r2SCAN ΔSCF on r2SCAN+rVV10 geometries run on clean (111) surface of palladium, surface Pd atom (bonded to 9 Pd, and to O of the adsorbate; level with the adsorbate-free surface's top heavy atom) beside intact adsorbed hexafluoroacetylacetone (enol), adsorbed at a surface density of 0.95 × 10¹⁴ per cm² (remark: its lab check passed, but had no case like this) finished: core-level Pd 3d5/2 binding energy (from the Fermi level, calibrated to one measured line) = 335.14 eV, core-level Pd 3d5/2 binding-energy shift (relative to the substrate's own line) = 0.05 eV, initial-state part of the Pd 3d5/2 shift (relative to the substrate's own line) = 0.03 eV, final-state (screening) part of the Pd 3d5/2 shift (relative to the substrate's own line) = 0.02 eV